First-principles data

According to DFT-PBEsol, In₇NAs₆ (R3) (remark: without LO-TO splitting) has a highest phonon wavenumber at q = 0 (without LO–TO splitting) of 457 cm⁻¹.

At the DFT (LDA) level, Cr₄PtGaS₈ (F-43m) shows an electronic density of states near the Fermi level (within about 0.4 eV) of 0.505 states/eV per atom, a DOS spin polarization near EF of 48.04 % and a maximum site-projected spin moment of 2.738 μB.

According to DFT-PBEsol, Zr₂TaNbGe₂ (P-4m2) has a single-crystal elastic constant C33 of 328.6 GPa, a single-crystal elastic constant C44 of 87.13 GPa, an orientationally averaged unscreened plasma frequency of 3.845 eV, a basal-plane Drude plasma energy ħω_p of 4.335 eV, a Drude plasma energy ħω_p along the c axis of 2.601 eV and a (ρλ)_avg over directions of 18.54 10⁻¹⁶ Ω m².

According to WC, ScPdCuGe₂ (I-4m2) ((001) biaxial strain, ε = -1.2%) has a calculated bandgap energy of 0.00 eV.

At the DFT (r2SCAN) level, MgLaAgP₂ (P3m1) shows a formation energy per atom of -1.05 eV per atom.

At the DFT-PBEsol level, CaNiCu2 (R3m) shows a volume per atom of 17.1 Å^3/atom.

According to DFT-PBEsol, VPt₅ (Cmmm) has a vL (polycrystal) of 4.667 km s⁻¹, an isotropic aggregate VS of 2.350 km s⁻¹ and a ΘD (elastic) of 320.9 K.

According to r2SCAN+D3(BJ), α-Bi2SeO5 (Aem2) (+1.6% uniaxial strain along [001]) has an energy difference ΔE with respect to the unstrained lattice of 1.129 meV atom⁻¹ and a uniaxial stress σ (positive in tension) of 1.433 GPa.

At the DFT (r2SCAN) level, AuIn₂SnBi (P3m1) (remark: without LO-TO splitting) shows a highest phonon wavenumber at q = 0 (without LO–TO splitting) of 133 cm⁻¹.

At the hybrid DFT (HSE06) level, TaHfVN₃ (P-6) (remark: doubtful: it includes the strain energy of another functional's geometry) shows a formation energy per atom of -1.17 eV per atom.

According to DFT (r2SCAN), ZnPbBiSb (Cc) has a mass density of 7.267 g/cm^3, a mean NN distance of 2.731 angstrom, a lattice parameter along the a axis of 9.165 angstrom, a unit-cell parameter b of 9.174 angstrom, a c-axis lattice parameter of 7.981 angstrom and a cell angle beta (conventional cell) of 124.7 °.

At the PET-MAD-S 1.6 (machine-learned potential) level, Cu₂GeSe₂Te (Imm2) shows a softest optical mode frequency at q = 0 (negative if unstable) of 54.81 cm⁻¹, a lattice thermal conductivity at 300 K, averaged over x, y and z of 5.230 W/(m·K) and an average lattice thermal conductivity of the isotopically pure crystal at 300 K of 5.292 W/(m·K).

At the hybrid DFT (HSE06) level, TiCr₂CN₂ (P3m1) shows a net magnetization of 0.33 μB per atom.

According to DFT (r2SCAN), Ni3Au3Pd2 (C222) has a mass density of 14.02 g/cm^3, a mean NN distance of 2.676 angstrom, a lattice parameter along the a axis of 5.477 angstrom, a unit-cell parameter b of 7.738 angstrom, a c-axis lattice parameter of 5.476 angstrom and a mean interatomic distance between nickel and its 12 nearest neighbouring atoms of 2.732 angstrom.

According to PET-OMat-S (machine-learned potential), HfTiGa₂Sb₂ (Imma) has a compression modulus of 82 GPa.

At the DFT-PBEsol level, Rb₂Ag₂TiSe₄ (C222) shows a calculated bandgap energy of 1.34 eV.

At the AM05 level, Ca3FeCu2O6 (C2/m) shows a volume per atom of 11.7 Å^3/atom.

At the PBE0 level, Ti₃GeO₈ (C222) (remark: doubtful: it includes the strain energy of another functional's geometry) shows an alloy formation enthalpy from the I41/amd parent compounds TiO₂ and GeO₂ of 10.21 meV atom⁻¹.

At the hybrid DFT (HSE06) level, CuAl₂ (copper dialuminide) (P2₁/m) shows an electronic density of states near the Fermi level (within about 0.2 eV) of 0.241 states/eV per atom.

According to r2SCANh, 6H-zinc sulfide (at p = 4.5 GPa) has a calculated direct band gap of 3.683 eV. Experiment gives ZnS (6H, P63mc) at ambient pressure a band gap of 3.84 eV.

At the DFT (r2SCAN) level, Na₂InYIBr₅ (P1) shows a softest optical mode frequency at q = 0 (negative if unstable) of 35.30 cm⁻¹, an average ε∞ of 3.499 and a direction-averaged n(0) of 1.871.

According to DFT (r2SCAN), ZrMn2 (I4/mmm) has a volume per atom of 14.2 Å^3/atom.

According to r2SCAN+SOC, Sc2AlGaN4 (C2/m) has a hole effective mass (harmonic mean over directions) of 0.614 m_0.

At the DFT-PBEsol level, InGa₃Sb₄ (P3m1) shows a volume per atom of 30.1 Å^3/atom.